Computed values

[DFT (r2SCAN)] Aurivillius-phase CBTi in Cmc21, orthorhombic: hydrostatic bulk modulus = 92.1 GPa
[r2SCAN+rVV10] (O2)PdF5 in P1: hydrostatic bulk modulus = 22.9 GPa
[DFT (r2SCAN)] hexagonal ZrCo5Si3 in P63/m, hexagonal: hydrostatic bulk modulus = 211 GPa
[r2SCAN+rVV10] C4H5DyN2O7S in P21/c: hydrostatic bulk modulus = 41.4 GPa
[r2SCAN+rVV10] triclinic GeTeSe in P1, triclinic: hydrostatic bulk modulus = 15.8 GPa
[DFT (r2SCAN)] Na2In(CO3)(PO4) in P21/m: hydrostatic bulk modulus = 39.0 GPa
[r2SCAN+rVV10] monoclinic AlAsS3 in C2/m, monoclinic: hydrostatic bulk modulus = 20.2 GPa
[DFT (r2SCAN)] tetragonal La5Ga2Te in I4/mcm, tetragonal: hydrostatic bulk modulus = 41.3 GPa
[DFT (r2SCAN)] monoclinic CaTi2TeO8 in C2/m, monoclinic: hydrostatic bulk modulus = 62.6 GPa
[r2SCAN+rVV10] orthorhombic K2SnBr4 in P21212, orthorhombic: hydrostatic bulk modulus = 15.9 GPa
[DFT (r2SCAN)] orthorhombic Al2GeS4 in Cccm, orthorhombic: hydrostatic bulk modulus = 45.6 GPa
[r2SCAN+rVV10] monoclinic Ba3Sn2Sb2 in C2/m, monoclinic: hydrostatic bulk modulus = 33.8 GPa
[DFT (r2SCAN)] monoclinic NbVSb4 in Cm, monoclinic: hydrostatic bulk modulus = 84.6 GPa
[DFT (r2SCAN)] Ba4RhSn in C2/c: hydrostatic bulk modulus = 13.6 GPa
[r2SCAN+rVV10] monoclinic RbIn3S5 in P2/m, monoclinic: hydrostatic bulk modulus = 42.4 GPa
[DFT (r2SCAN)] orthorhombic Ce2Pt9Al16 in Immm, orthorhombic: hydrostatic bulk modulus = 135 GPa